First-principles data

Formula	Symmetry	Case	measured	Functional	Remark	Result
B2 cobalt monoaluminide(110) surface	-	11.9 Å thin film	-	r²SCAN	doubtful: it includes the strain energy of another functional's geometry	surface energy 2.4 J/m2
Sc6InN7	C2/m	V_Sc^0 (site 1 of 3), 28 atoms/cell	-	GGA-PBEsol	-	theoretical widest gap near the Fermi level 0.942 eV; theoretical gap between filled and empty levels 0.000 eV
ordered In0.4Al0.6P0.2As0.8	Imm2	-	-	GGA-PBEsol	-	bulk modulus 68 GPa
Ba2SnPbHf4O12	Pmm2	-	-	AM05	doubtful: the cell and its end members may not have kept one structure	energy of mixing from BaPbHf2O6 and BaSnHf2O6 in the Amm2 structure -0.926 meV/atom
ordered Ta0.5Nb0.5W	P2/m	Zr_Nb, with 25% zirconium	-	DFT-LDA	-	density of states within about 0.4 eV of the Fermi level 0.784 states/eV per atom
Ta2V3Si	P63/mmc	(10-10) surface, 8.4 Å film	-	GGA-PBEsol	-	surface energy 3.0 J/m2
VNbO4(110) surface	I41md	7.0 Å thin film	-	HSE	-	net moment 0.3 μB/atom
δ-gallium monoselenide	-	isolated sheet, 1 ML	GaSe (phase not stated): ionisation energy 5.4 eV	HSE06@PBE	-	ionization energy 6.3 eV
ferrite (elemental iron)	-	(111) slab, 5.7 Å thin film	-	GGA-PBE	-	net moment 2.7 μB/atom
ordered GaP0.25As0.75	Cm	-	-	MS2	doubtful: it includes the strain energy of another functional's geometry	energy of formation -0.4 eV/atom
HfSi3C4	P3m1	-	-	GGA-PBE	-	theoretical band gap 1.2 eV
Mg2CdZnSO3	Pm	-	-	r²SCAN	doubtful: it includes the strain energy of another functional's geometry	energy of formation -1.9 eV/atom
schiavinatoite (BNbO4)	-	(110) slab, 4.4 Å thin film	-	GGA-PBEsol	-	electron affinity 5.3 eV
alpha-tin(II) oxide	P4/nmm	-	band gap 0.7 eV	rev-vdW-DF2	-	theoretical band gap 0.2 eV
zinc tin trioxide(100) surface	C2/m	6.3 Å thin film	-	HSE06@PBE	-	ionization energy 7.6 eV
BeZnSTe(11-20) surface	R3m	3.9 Å thin film	-	GGA-PBE	-	surface energy 0.0 J/m2
Si2CGe	Pmn21	(100) surface, 10.0 Å film	-	optB88-vdW	-	theoretical smallest direct gap 0.614 eV
PbSn4Te5	I4/mmm	Sb_Sn (site 2 of 2), with 12.5% antimony	-	r²SCAN	doubtful: the cells may differ in a second way, such as a distortion that only some of them made, so their differences needn't come from the stated change	lattice constant a 4.516 Å; lattice constant c 32.42 Å; mean distance from the doped site to its 6 nearest neighbours 3.190 Å; change in volume per atom 0.447 %
SrBiSbO6	P312	-	-	HSEsol	doubtful: it includes the strain energy of another functional's geometry	energy of mixing from SrSb2O6 and SrBi2O6 in the P-31m structure 3.925 meV/atom
PtCu3	Pm-3m	(111) surface, 8.6 Å film	-	GGA-PBE	-	mean distance to the nearest neighbour 2.603 Å; distance between the film's outermost nuclei 6.422 Å; shortest distance between two atoms 2.593 Å
OsCoSb4(110) surface	P2/m	5.6 Å thin film	-	DFT-LDA	-	mean distance to the nearest neighbour 2.480 Å; distance between the film's outermost nuclei 3.288 Å; shortest distance between two atoms 2.445 Å
LuSi2NbO8	I-4m2	Ga_Si (site 1 of 2), 1 out of 6	-	HSE	doubtful	net spin moment of the cell 1 μB
Al2InNP2	Pm	-	-	MACE-MPA-0 (machine-learned potential)	-	longitudinal speed of sound in a polycrystal 6.218 km/s; transverse speed of sound in a polycrystal 3.198 km/s; elastic Debye temperature 404.0 K
ZrSSe	R3m	isolated sheet, thickness of 2 layers	-	DFT-LDA	doubtful	electron affinity 5.9 eV
GaSc2AlN4	Pm	-	-	GGA-PBE	-	volume 13 Å³/atom
GeSi4	Imma	neutral Si-on-Ge antisite, 30-atom cell	Si0.8Ge0.2 (alloy, amorphous): optical gap 1.62 eV (film, hydrogenated (a-Si1-xGex:H), glow discharge)	HSE06@PBE	-	theoretical widest gap near the Fermi level 1.023 eV; theoretical gap between filled and empty levels 1.023 eV
sodium iron arsenide	-	(100)-oriented film, with a thickness of about 14 Å, orientation given in the ordered crystal's own axes	-	GGA-PBE	doubtful: the cells may be in different spin or electronic states, so their differences needn't come from the stated change	work function 3.4 eV
Al3InAs4	P-43m	-	-	HSE06+D3(BJ)	-	theoretical band gap 2.0 eV
ordered AlAs0.2Sb0.8	Cm	-	-	PET-OMAD-S (machine-learned potential)	-	volume 28 Å³/atom
GeSb2S4	R3m	neutral S vacancy (site 1 of 4), 28-atom cell	-	rev-vdW-DF2	-	theoretical gap between filled and empty levels 0.026 eV
Sc2Pb	P63/mmc	-	-	GGA-PBE	-	lattice constant a 5.123 Å; lattice constant c 6.247 Å; density 6.949 g/cm³; mean distance to the nearest neighbour 3.013 Å; shortest distance between two atoms 2.958 Å
antifluorite dilithium oxide(110) surface	-	4.9 Å thin film	-	PW91	doubtful: it includes the strain energy of another functional's geometry	surface energy 0.9 J/m2